Q: What does r²SCAN+rVV10 give for H2 adsorbed on bare monoclinic HfO2(001) (coverage 0.95 per nm², intact) (remark: the surface is metastable, as it has a lower form)?
A: The shortest bond from adsorbate H to surface Hf is 2.43 Å and the largest Δd(H-H) on adsorption is 0.020 Å.